At the MACE-MPA-0 (machine-learned potential) level, Ga3BAs4 [P-43m] shows an energy of mixing from BAs and GaAs in the F-43m structure of 115.9 meV/atom.